Relaxed structures from a DFT study of these cases:
- a Si dangling bond (backed by three O) with added Br near the interface of SiO2 on the polar faces of 4H-SiC
- a Si dangling bond (backed by three O) near the interface of SiO2 on the polar faces of 4H-SiC

They can include metastable forms and reference structures, such as a clean host or a free molecule. Learned potentials proposed many of the starting structures, and made any amorphous part.

A periodic cell (BrC91H7O63Si120, charge +1, net moment 1 μB), relaxed in r2SCAN:
282
Lattice="11.0972 0 0 -0.4268 11.089 0 -0.8096 0.6209 25.9901" pbc="T T T"
C 4.057 4.626 0.5
C 4.929 1.626 0.639
C 3.167 7.62 0.615
C 7.957 1.036 0.723
C 1.882 2.378 0.749
C 0.963 5.293 0.71
C 6.155 6.857 0.689
C 8.274 9.022 0.691
C 2.314 10.557 0.746
C 10.847 0.107 0.751
C 10.007 3.044 0.773
C 7.027 3.883 0.768
C 9.182 6.059 0.799
C 0.182 8.285 0.791
C 5.3 9.81 0.772
Si 3.622 2.892 1.225
Si 2.751 5.851 1.158
Si 6.588 2.17 1.339
Si 5.732 5.126 1.284
Si 7.846 7.322 1.343
Si 4.873 8.081 1.321
Si 1.894 8.816 1.331
Si 7.028 10.317 1.257
Si 1.454 0.657 1.368
Si 0.597 3.572 1.373
Si 8.732 4.31 1.38
Si -0.229 6.587 1.428
Si 9.978 9.497 1.366
Si 4.028 11.038 1.351
Si 9.629 1.359 1.484
C 2.747 5.838 3.116
C 6.593 2.146 3.227
C 3.618 2.893 3.156
C 5.726 5.107 3.187
C 7.875 7.314 3.225
C 4.876 8.067 3.208
C 1.904 8.802 3.222
C 9.999 9.517 3.25
C 7.033 10.307 3.181
C 4.033 11.031 3.233
C 1.466 0.665 3.251
C 9.6 1.384 3.321
C 0.616 3.605 3.253
C 8.733 4.352 3.254
C -0.223 6.567 3.279
Si 3.182 1.175 3.85
Si 5.306 3.384 3.836
Si 2.338 4.122 3.814
Si 7.434 5.591 3.848
Si 4.445 6.338 3.816
Si 1.496 7.071 3.844
Si 6.588 8.569 3.829
Si 6.167 0.425 3.854
Si 0.207 1.892 3.913
Si 8.295 2.629 3.883
Si 10.442 4.84 3.884
Si 9.579 7.803 3.882
Si 3.604 9.304 3.858
Si 0.617 10.024 3.873
Si 8.723 10.748 3.891
C 6.17 0.414 5.748
C 5.313 3.378 5.738
C 2.343 4.123 5.728
C 7.442 5.593 5.741
C 4.453 6.34 5.722
C 1.494 7.071 5.741
C 6.59 8.563 5.73
C 3.184 1.17 5.754
C 0.201 1.895 5.789
C 8.297 2.629 5.765
C 10.443 4.847 5.764
C 9.585 7.805 5.765
C 3.608 9.301 5.754
C 0.622 10.027 5.769
C 8.724 10.752 5.773
Si 1.483 0.666 6.401
Si 9.58 1.393 6.384
Si 6.587 2.135 6.376
Si 3.613 2.889 6.384
Si 0.64 3.626 6.379
Si 8.728 4.358 6.371
Si 5.73 5.108 6.359
Si 2.764 5.84 6.38
Si -0.215 6.575 6.37
Si 7.866 7.324 6.361
Si 4.885 8.064 6.369
Si 1.909 8.795 6.387
Si 10.012 9.53 6.396
Si 7.016 10.275 6.394
Si 4.038 11.023 6.388
C 8.731 4.359 8.248
C 5.727 5.114 8.244
C -0.211 6.583 8.246
C 7.863 7.334 8.237
C 1.48 0.673 8.291
C 9.577 1.393 8.258
C 6.582 2.129 8.26
C 3.614 2.888 8.285
C 0.646 3.63 8.259
C 2.761 5.843 8.279
C 4.888 8.065 8.265
C 1.909 8.798 8.278
C 10.012 9.538 8.28
C 7.015 10.282 8.286
C 4.036 11.023 8.286
Si 6.994 3.859 8.844
Si 9.165 6.116 8.832
Si 7.876 0.919 8.921
Si 4.884 1.653 8.945
Si 1.913 2.402 8.931
Si 10.041 3.108 8.857
Si 4.036 4.609 8.925
Si 1.056 5.348 8.917
Si 6.166 6.832 8.895
Si 3.192 7.566 8.922
Si 0.201 8.302 8.904
Si 8.299 9.047 8.908
Si 5.311 9.784 8.927
Si 2.334 10.524 8.919
Si -0.661 11.268 8.912
C 10.054 3.099 10.718
C 6.985 3.854 10.694
C 9.164 6.125 10.68
C 7.879 0.928 10.831
C 1.911 2.415 10.836
C 4.04 4.614 10.832
C 1.055 5.347 10.826
C 6.168 6.834 10.791
C 3.196 7.571 10.828
C 0.194 8.299 10.792
C 8.296 9.05 10.801
C 5.311 9.787 10.831
C 2.328 10.528 10.805
C -0.666 11.28 10.802
C 4.881 1.656 10.874
Si 8.73 4.363 11.115
Si 1.473 0.682 11.421
Si 5.771 5.1 11.408
Si -0.256 6.567 11.41
Si 7.881 7.306 11.402
Si 1.895 8.804 11.428
Si 10.014 9.549 11.406
Si 9.587 1.432 11.466
Si 6.605 2.172 11.465
Si 3.603 2.909 11.519
Si 0.605 3.628 11.472
Si 2.765 5.85 11.473
Si 4.903 8.065 11.48
Si 7.02 10.286 11.454
Si 4.021 11.004 11.49
C 8.745 4.342 12.838
C 1.482 0.682 13.275
C 5.82 5.086 13.288
C -0.28 6.538 13.308
C 7.905 7.276 13.296
C 1.878 8.8 13.296
C 10.019 9.564 13.271
C 7.023 10.286 13.341
C 9.589 1.458 13.439
C 6.623 2.185 13.395
C 0.568 3.631 13.42
C 2.787 5.864 13.379
C 4.925 8.059 13.423
C 4.021 10.984 13.405
C 3.588 2.929 13.485
Si 7.64 5.445 13.819
Si 8.358 2.886 13.9
Si 10.198 4.8 13.87
Si 1.423 7.081 13.917
Si 9.601 7.822 13.859
Si 0.62 10.051 13.898
Si 8.733 10.785 13.943
Si 6.168 0.437 13.977
Si 3.167 1.152 13.979
Si 0.231 1.879 14.009
Si 5.355 3.422 13.995
Si 4.558 6.304 13.953
Si 6.669 8.535 13.988
Si 3.554 9.22 14.042
Si 2.243 4.204 14.072
C 8.722 4.416 15.164
H 1.26 7.158 15.364
O 9.555 7.956 15.486
O 0.669 10.217 15.542
O 6.037 0.464 15.588
O 2.965 1.025 15.608
O 5.537 3.643 15.625
O 4.796 6.165 15.582
O 7.013 8.575 15.617
O 3.297 8.938 15.645
O 8.748 10.535 15.572
O 0.44 1.665 15.666
O 1.962 4.495 15.681
Si 8.514 9.025 16.149
Si 1.538 0.544 16.238
H 8.704 4.455 16.249
Si 5.168 4.917 16.564
Si 6.239 0.778 17.148
H 10.404 1.71 17.086
Si 2.38 5.125 17.133
O 2.471 6.741 17.121
Si 3.089 8.249 17.119
O 7.452 1.835 17.287
O 3.854 4.526 17.411
O 6.219 5.318 17.73
O 4.577 8.256 17.726
O 8.832 8.975 17.706
O 4.902 1.454 17.783
O 6.159 10.44 17.839
O 1.233 11.498 17.835
O 10.007 1.469 17.934
O 2.088 9.092 18.07
Si 8.622 2.146 18.362
O 1.477 4.569 18.359
O 8.792 3.767 18.474
Si 5.624 9.106 18.598
O 8.97 6.478 18.673
Si 8.431 7.993 18.924
Si 1.482 10.314 18.945
O 6.825 8.101 18.987
Si 4.531 2.215 19.17
O 2.961 2.572 19.261
Si 5.927 5.021 19.328
O 5.445 3.5 19.448
Si 8.769 5.063 19.448
O 0.066 10.018 19.649
Si 1.83 3.643 19.664
O 8.144 1.456 19.75
O 4.904 9.62 19.934
O 7.308 5.156 20.139
O 0.478 2.917 20.197
O 2.513 10.645 20.17
O 4.934 1.192 20.344
Br 4.56 6.388 20.341
O 9.07 8.564 20.28
O 9.859 4.863 20.613
Si 4.063 10.767 20.668
Si -1.001 9.689 20.814
O 2.348 4.524 20.939
Si 8.641 1.151 21.254
Si -0.541 3.565 21.297
O 9.241 10.98 21.293
O 9.46 2.474 21.727
O 1.041 6.653 21.767
O -0.216 9.022 22.07
O 7.327 0.897 22.186
Si 1.599 5.188 22.209
O 4.512 10.624 22.22
O 0.344 4.175 22.535
Si 0.196 7.627 22.746
Si 5.609 11.493 23.054
O 9.954 6.802 23.196
O 2.488 5.459 23.538
O 5.206 1.538 23.823
O 1.143 7.907 24.04
O 8.81 4.463 24.099
O 4.142 3.693 24.228
O 9.754 2.029 24.31
O 5.063 5.988 24.304
O 3.936 8.188 24.259
O 6.681 8.232 24.274
O 2.383 10.117 24.326
O 8.709 10.367 24.326
O 6.158 10.64 24.303
O -0.005 11.238 24.322
O 2.611 1.591 24.363
Si 9.579 5.876 24.455
Si 3.673 5.16 24.601
Si 4.075 2.194 24.738
Si 5.316 7.509 24.805
Si 2.439 8.56 24.75
Si 7.316 9.66 24.823
Si 1.494 11.321 24.89
Si 9.627 11.622 24.872
Si 8.787 3.119 25.033
O 7.433 2.137 25.32
O -0.107 5.668 25.28
O 8.552 6.77 25.353
H 0.991 3.011 25.644
H 6.248 4.491 25.663
H -0.647 8.857 25.686
H 4.458 10.442 25.669

A periodic cell (BrC91H7O63Si120), relaxed in r2SCAN:
282
Lattice="11.0972 0 0 -0.4268 11.089 0 -0.8096 0.6209 25.9901" pbc="T T T"
C 4.06 4.625 0.504
C 4.932 1.624 0.642
C 3.168 7.618 0.62
C 7.958 1.034 0.731
C 0.968 5.294 0.721
C 6.155 6.856 0.694
C 8.274 9.02 0.695
C 10.848 0.105 0.756
C 1.884 2.375 0.754
C 10.01 3.045 0.778
C 7.031 3.883 0.773
C 9.181 6.061 0.81
C 0.181 8.283 0.796
C 5.301 9.809 0.777
C 2.315 10.554 0.751
Si 3.625 2.889 1.23
Si 2.752 5.845 1.163
Si 6.594 2.168 1.344
Si 5.736 5.123 1.29
Si 7.85 7.315 1.347
Si 4.875 8.078 1.326
Si 1.894 8.812 1.336
Si 7.031 10.314 1.264
Si 1.457 0.655 1.373
Si 0.603 3.572 1.376
Si 8.735 4.311 1.385
Si -0.227 6.579 1.429
Si 9.981 9.493 1.37
Si 4.032 11.035 1.357
Si 9.631 1.358 1.488
C 2.749 5.838 3.12
C 6.593 2.146 3.231
C 3.619 2.892 3.159
C 5.727 5.106 3.191
C 7.874 7.314 3.23
C 4.877 8.067 3.212
C 1.904 8.8 3.226
C 7.033 10.307 3.186
C 4.033 11.03 3.236
C 1.467 0.663 3.254
C 9.601 1.383 3.324
C 0.617 3.604 3.256
C 8.734 4.351 3.258
C -0.222 6.567 3.283
C 9.999 9.516 3.253
Si 5.309 3.382 3.839
Si 2.34 4.12 3.816
Si 4.447 6.336 3.819
Si 1.496 7.067 3.846
Si 6.59 8.566 3.832
Si 6.17 0.424 3.856
Si 3.184 1.173 3.852
Si 0.209 1.891 3.915
Si 8.297 2.628 3.886
Si 10.444 4.839 3.887
Si 7.437 5.59 3.851
Si 9.581 7.799 3.883
Si 3.606 9.302 3.86
Si 0.618 10.021 3.875
Si 8.725 10.746 3.893
C 5.313 3.378 5.741
C 2.343 4.122 5.73
C 7.442 5.593 5.744
C 4.454 6.34 5.725
C 1.494 7.07 5.744
C 6.59 8.563 5.733
C 6.17 0.414 5.751
C 3.184 1.17 5.757
C 0.201 1.894 5.791
C 8.297 2.629 5.767
C 10.443 4.846 5.767
C 9.585 7.804 5.767
C 3.608 9.301 5.756
C 0.622 10.027 5.771
C 8.724 10.752 5.775
Si 1.482 0.666 6.401
Si 9.579 1.393 6.385
Si 6.586 2.136 6.377
Si 3.613 2.891 6.385
Si 0.64 3.626 6.38
Si 8.728 4.359 6.372
Si 5.73 5.109 6.36
Si 2.763 5.841 6.381
Si -0.216 6.576 6.37
Si 7.865 7.325 6.362
Si 4.885 8.064 6.37
Si 1.908 8.795 6.388
Si 10.011 9.529 6.397
Si 7.015 10.276 6.394
Si 4.037 11.024 6.389
C 5.728 5.112 8.246
C -0.211 6.582 8.247
C 7.863 7.333 8.239
C 1.481 0.672 8.292
C 9.578 1.393 8.258
C 6.582 2.128 8.262
C 3.615 2.887 8.286
C 0.646 3.629 8.26
C 8.732 4.359 8.25
C 2.761 5.842 8.281
C 4.888 8.065 8.267
C 1.909 8.797 8.279
C 10.012 9.537 8.282
C 7.015 10.281 8.287
C 4.036 11.022 8.287
Si 6.994 3.86 8.842
Si 9.164 6.116 8.831
Si 7.875 0.92 8.919
Si 4.884 1.654 8.942
Si 1.912 2.403 8.928
Si 10.041 3.109 8.854
Si 4.035 4.61 8.922
Si 1.055 5.348 8.914
Si 6.165 6.832 8.893
Si 3.191 7.567 8.92
Si 0.199 8.302 8.902
Si 8.297 9.048 8.906
Si 5.31 9.785 8.924
Si 2.333 10.524 8.917
Si -0.662 11.268 8.91
C 10.053 3.099 10.716
C 6.986 3.853 10.695
C 9.164 6.123 10.681
C 7.88 0.927 10.831
C 1.911 2.413 10.836
C 4.04 4.613 10.833
C 1.055 5.346 10.825
C 6.168 6.833 10.792
C 3.196 7.57 10.828
C 0.195 8.298 10.792
C 8.297 9.049 10.802
C 5.311 9.786 10.831
C 2.329 10.527 10.806
C -0.665 11.279 10.802
C 4.882 1.655 10.874
Si 8.734 4.359 11.112
Si 1.475 0.679 11.416
Si 5.773 5.097 11.403
Si -0.254 6.564 11.404
Si 7.884 7.303 11.397
Si 1.897 8.802 11.423
Si 10.016 9.547 11.401
Si 7.022 10.283 11.449
Si 9.59 1.43 11.458
Si 6.607 2.169 11.459
Si 3.604 2.906 11.512
Si 0.607 3.625 11.464
Si 2.767 5.847 11.467
Si 4.905 8.063 11.474
Si 4.023 11.001 11.484
C 8.741 4.345 12.836
C 1.481 0.682 13.274
C 5.818 5.087 13.288
C -0.28 6.538 13.307
C 7.904 7.277 13.296
C 1.878 8.8 13.295
C 10.019 9.564 13.269
C 7.023 10.286 13.34
C 9.588 1.459 13.438
C 6.622 2.185 13.394
C 0.567 3.63 13.419
C 2.786 5.864 13.378
C 4.924 8.059 13.422
C 4.021 10.984 13.405
C 3.587 2.928 13.484
Si 7.64 5.444 13.813
Si 8.36 2.885 13.894
Si 10.199 4.799 13.863
Si 4.557 6.303 13.946
Si 1.423 7.079 13.911
Si 9.602 7.82 13.853
Si 0.62 10.049 13.892
Si 8.734 10.785 13.936
Si 6.169 0.436 13.97
Si 3.168 1.151 13.973
Si 0.23 1.878 14.002
Si 5.355 3.421 13.987
Si 6.67 8.534 13.982
Si 3.555 9.22 14.035
Si 2.244 4.202 14.064
C 8.724 4.414 15.161
H 1.262 7.156 15.359
O 9.555 7.955 15.483
O 0.67 10.213 15.54
O 6.04 0.463 15.585
O 2.965 1.024 15.606
O 5.535 3.64 15.624
O 4.792 6.165 15.581
O 7.011 8.575 15.615
O 3.3 8.941 15.644
O 8.748 10.535 15.569
O 0.438 1.662 15.665
O 1.967 4.492 15.68
Si 8.515 9.024 16.14
Si 1.538 0.542 16.23
H 8.707 4.452 16.247
Si 5.168 4.916 16.556
Si 6.238 0.778 17.142
H 10.402 1.703 17.073
Si 2.384 5.124 17.126
O 2.473 6.741 17.122
Si 3.09 8.249 17.111
O 7.449 1.836 17.292
O 3.857 4.529 17.414
O 6.221 5.316 17.724
O 4.577 8.255 17.725
O 8.831 8.973 17.7
O 4.901 1.455 17.778
O 6.157 10.443 17.841
O 1.233 11.495 17.83
O 10.009 1.471 17.927
O 2.092 9.09 18.071
Si 8.625 2.144 18.361
O 1.481 4.571 18.356
O 8.793 3.765 18.478
Si 5.623 9.107 18.595
O 8.969 6.477 18.674
Si 8.432 7.994 18.918
Si 1.485 10.314 18.94
O 6.826 8.103 18.985
Si 4.531 2.214 19.165
O 2.961 2.572 19.262
Si 5.927 5.02 19.32
O 5.445 3.5 19.445
Si 8.768 5.062 19.449
O 8.151 1.451 19.749
Si 1.832 3.646 19.663
O 0.071 10.016 19.651
O 4.905 9.619 19.934
O 7.306 5.156 20.135
O 0.478 2.921 20.192
O 2.516 10.648 20.166
O 4.937 1.192 20.338
Br 4.56 6.387 20.336
O 9.072 8.564 20.274
O 9.856 4.862 20.616
Si 4.066 10.768 20.667
Si -0.997 9.684 20.816
O 2.349 4.525 20.938
Si 8.645 1.147 21.256
Si -0.539 3.565 21.298
O 9.245 10.976 21.292
O 9.464 2.471 21.724
O 1.041 6.648 21.77
O -0.215 9.014 22.069
O 7.328 0.896 22.182
Si 1.603 5.186 22.213
O 4.516 10.627 22.218
O 0.35 4.17 22.533
Si 0.196 7.621 22.755
Si 5.611 11.495 23.059
O 9.956 6.796 23.202
O 2.494 5.457 23.538
O 5.206 1.543 23.819
O 1.147 7.904 24.041
O 8.817 4.46 24.1
O 4.138 3.691 24.229
O 9.756 2.029 24.312
O 5.063 5.988 24.305
O 3.936 8.187 24.262
O 6.676 8.237 24.274
O 2.379 10.113 24.327
O 8.708 10.369 24.328
O 6.161 10.643 24.303
O -0.004 11.24 24.326
O 2.617 1.586 24.365
Si 9.581 5.874 24.469
Si 3.674 5.159 24.611
Si 4.078 2.193 24.747
Si 5.316 7.508 24.814
Si 2.44 8.558 24.761
Si 7.316 9.66 24.832
Si 1.495 11.319 24.899
Si 9.628 11.623 24.882
Si 8.79 3.119 25.041
O 7.436 2.139 25.321
O -0.101 5.659 25.281
O 8.545 6.766 25.352
H 0.993 3.009 25.648
H 6.251 4.492 25.668
H -0.648 8.856 25.691
H 4.459 10.441 25.674

A periodic cell (BrC91H7O63Si120), relaxed in HSE06:
282
Lattice="11.0972 0 0 -0.4268 11.089 0 -0.8096 0.6209 25.9901" pbc="T T T"
C 4.055 4.626 0.517
C 3.163 7.621 0.636
C 7.959 1.044 0.744
C 4.933 1.627 0.659
C 0.964 5.296 0.733
C 6.149 6.859 0.713
C 8.268 9.028 0.712
C 10.847 0.111 0.779
C 1.883 2.378 0.773
C 10.009 3.048 0.803
C 7.028 3.887 0.791
C 9.179 6.065 0.817
C 0.178 8.287 0.816
C 5.301 9.813 0.791
C 2.314 10.558 0.772
Si 3.625 2.891 1.245
Si 2.747 5.847 1.179
Si 5.731 5.125 1.304
Si 4.871 8.082 1.341
Si 7.03 10.324 1.282
Si 1.455 0.659 1.393
Si 6.593 2.172 1.364
Si 0.603 3.575 1.397
Si 8.733 4.317 1.402
Si -0.23 6.582 1.447
Si 7.848 7.319 1.358
Si 1.891 8.816 1.354
Si 9.977 9.497 1.387
Si 4.031 11.039 1.373
Si 9.629 1.362 1.511
C 2.748 5.84 3.131
C 6.591 2.15 3.247
C 3.619 2.895 3.171
C 5.724 5.109 3.203
C 7.872 7.318 3.24
C 4.874 8.07 3.224
C 1.903 8.803 3.24
C 7.031 10.311 3.199
C 4.032 11.034 3.25
C 1.466 0.666 3.271
C 9.599 1.386 3.343
C 0.617 3.606 3.273
C 8.733 4.355 3.272
C -0.224 6.57 3.298
C 9.996 9.519 3.267
Si 5.307 3.385 3.85
Si 2.34 4.123 3.827
Si 4.445 6.339 3.828
Si 6.588 8.57 3.84
Si 6.168 0.427 3.868
Si 3.183 1.176 3.863
Si 0.208 1.893 3.928
Si 8.295 2.631 3.897
Si 10.443 4.842 3.898
Si 7.434 5.593 3.86
Si 1.495 7.07 3.856
Si 9.578 7.802 3.893
Si 3.604 9.305 3.871
Si 0.616 10.024 3.886
Si 8.723 10.748 3.905
C 5.311 3.38 5.748
C 2.343 4.125 5.737
C 7.44 5.595 5.749
C 4.452 6.343 5.731
C 1.493 7.072 5.75
C 6.588 8.565 5.738
C 6.168 0.416 5.758
C 3.183 1.172 5.764
C 0.2 1.896 5.8
C 8.295 2.631 5.775
C 10.442 4.848 5.774
C 9.583 7.806 5.774
C 3.606 9.304 5.763
C 0.62 10.028 5.779
C 8.722 10.754 5.783
Si 1.481 0.668 6.406
Si 9.577 1.395 6.388
Si 6.584 2.137 6.381
Si 3.612 2.893 6.39
Si 0.64 3.628 6.383
Si 8.726 4.361 6.375
Si 5.728 5.111 6.363
Si 2.762 5.843 6.385
Si -0.216 6.578 6.372
Si 7.863 7.328 6.364
Si 4.883 8.067 6.373
Si 1.907 8.797 6.391
Si 10.009 9.531 6.401
Si 7.013 10.277 6.398
Si 4.036 11.026 6.393
C 5.726 5.115 8.245
C -0.211 6.583 8.246
C 7.861 7.335 8.238
C 1.48 0.673 8.293
C 9.577 1.393 8.258
C 6.581 2.129 8.262
C 3.614 2.888 8.287
C 0.646 3.63 8.259
C 8.731 4.36 8.251
C 2.761 5.844 8.281
C 4.887 8.066 8.266
C 1.908 8.799 8.28
C 10.011 9.538 8.283
C 7.014 10.283 8.288
C 4.035 11.023 8.288
Si 10.041 3.108 8.849
Si 6.991 3.861 8.836
Si 9.163 6.118 8.824
Si 7.874 0.921 8.917
Si 4.883 1.655 8.942
Si 1.912 2.404 8.926
Si 4.034 4.611 8.92
Si 1.054 5.348 8.911
Si 6.164 6.834 8.889
Si 3.19 7.568 8.917
Si 0.199 8.303 8.899
Si 8.296 9.049 8.903
Si 5.309 9.786 8.923
Si 2.333 10.525 8.915
Si -0.663 11.269 8.907
C 10.055 3.098 10.707
C 6.984 3.853 10.685
C 9.164 6.125 10.67
C 7.879 0.927 10.825
C 1.911 2.414 10.831
C 4.04 4.613 10.826
C 1.055 5.345 10.818
C 6.167 6.834 10.785
C 3.196 7.57 10.822
C 0.195 8.298 10.785
C 8.296 9.05 10.794
C 5.31 9.787 10.825
C 2.329 10.528 10.801
C -0.666 11.279 10.796
C 4.881 1.655 10.869
Si 8.734 4.359 11.089
Si 1.474 0.679 11.405
Si 5.773 5.097 11.392
Si -0.255 6.564 11.393
Si 7.884 7.303 11.385
Si 1.897 8.802 11.413
Si 10.015 9.547 11.388
Si 7.021 10.284 11.439
Si 9.589 1.431 11.451
Si 6.606 2.17 11.451
Si 3.603 2.906 11.506
Si 0.606 3.625 11.456
Si 2.767 5.847 11.457
Si 4.904 8.063 11.466
Si 4.023 11.002 11.478
C 8.742 4.343 12.811
C 1.479 0.682 13.261
C 5.821 5.088 13.273
C -0.28 6.534 13.29
C 7.904 7.273 13.278
C 1.877 8.799 13.283
C 10.018 9.562 13.253
C 7.021 10.286 13.327
C 9.586 1.458 13.424
C 6.623 2.186 13.38
C 0.565 3.629 13.407
C 2.787 5.863 13.362
C 4.924 8.059 13.409
C 4.021 10.984 13.397
C 3.586 2.929 13.473
Si 10.197 4.796 13.839
Si 7.643 5.441 13.789
Si 9.602 7.817 13.832
Si 8.36 2.887 13.869
Si 4.558 6.302 13.929
Si 1.423 7.077 13.893
Si 0.619 10.049 13.874
Si 8.733 10.781 13.919
Si 6.17 0.438 13.959
Si 3.164 1.15 13.96
Si 0.228 1.876 13.988
Si 5.355 3.424 13.972
Si 2.242 4.203 14.049
Si 6.672 8.532 13.962
Si 3.553 9.218 14.023
C 8.725 4.412 15.127
H 1.262 7.149 15.341
O 9.557 7.946 15.459
O 0.668 10.213 15.518
O 8.75 10.522 15.548
O 6.05 0.474 15.573
O 2.956 1.023 15.589
O 0.433 1.657 15.648
O 5.535 3.648 15.604
O 4.793 6.164 15.561
O 7.016 8.568 15.59
O 3.298 8.935 15.631
O 1.964 4.498 15.661
Si 8.517 9.011 16.114
Si 1.531 0.538 16.211
H 8.712 4.448 16.212
Si 5.164 4.918 16.538
Si 6.233 0.782 17.132
H 10.399 1.715 17.057
Si 2.381 5.129 17.106
O 2.467 6.743 17.1
Si 3.081 8.25 17.099
O 7.451 1.825 17.298
O 3.852 4.534 17.39
O 6.208 5.313 17.712
O 4.558 8.268 17.73
O 8.826 8.953 17.673
O 4.9 1.47 17.76
O 6.131 10.446 17.831
O 1.227 11.481 17.809
O 10.012 1.487 17.912
O 2.072 9.081 18.054
O 1.486 4.581 18.341
Si 8.629 2.146 18.356
O 8.788 3.767 18.463
Si 5.615 9.112 18.593
O 8.961 6.473 18.678
Si 8.427 7.992 18.902
Si 1.481 10.308 18.926
O 6.822 8.112 18.97
Si 4.522 2.22 19.147
O 2.955 2.58 19.247
Si 5.917 5.019 19.306
O 5.427 3.505 19.436
Si 8.759 5.055 19.443
Si 1.834 3.66 19.649
O 0.077 10.019 19.657
O 8.174 1.458 19.75
O 4.916 9.621 19.942
O 7.296 5.144 20.12
O 2.524 10.638 20.14
O 0.483 2.936 20.176
O 9.071 8.569 20.249
O 4.927 1.193 20.313
Br 4.574 6.391 20.332
O 9.838 4.843 20.614
Si 4.066 10.772 20.655
Si -0.998 9.676 20.81
O 2.351 4.538 20.923
Si 8.655 1.142 21.255
Si -0.533 3.559 21.289
O 9.238 10.96 21.291
O 9.493 2.45 21.729
O 1.042 6.642 21.783
O -0.228 8.992 22.061
O 7.33 0.905 22.174
Si 1.61 5.18 22.21
O 4.513 10.653 22.208
O 0.359 4.162 22.517
Si 0.197 7.613 22.764
Si 5.614 11.506 23.053
O 9.965 6.787 23.227
O 2.499 5.434 23.538
O 5.212 1.546 23.83
O 1.153 7.908 24.043
O 8.817 4.461 24.133
O 9.744 2.03 24.338
O 4.152 3.693 24.254
O 5.052 5.998 24.323
O 3.931 8.196 24.286
O 6.67 8.242 24.305
O 2.367 10.117 24.349
O 6.166 10.646 24.291
O 2.625 1.586 24.386
O 8.709 10.374 24.359
O -0.006 11.258 24.352
Si 9.582 5.873 24.495
Si 3.672 5.157 24.623
Si 4.086 2.193 24.762
Si 5.307 7.515 24.836
Si 2.434 8.564 24.777
Si 7.311 9.67 24.848
Si 1.493 11.326 24.921
Si 9.625 11.629 24.908
Si 8.787 3.12 25.071
O -0.107 5.665 25.313
O 7.436 2.144 25.359
O 8.549 6.764 25.377
H 0.992 3.007 25.67
H 6.248 4.495 25.687
H -0.651 8.862 25.712
H 4.462 10.446 25.689
